DFT results

According to GGA-PBEsol, chalcopyrite BeGeAs2 (temperature: 300) has a lattice thermal conductivity κ_l parallel to c at T = 300 K from Boltzmann transport calculations with the PBEsol functional of 40.78 W m⁻¹ K⁻¹.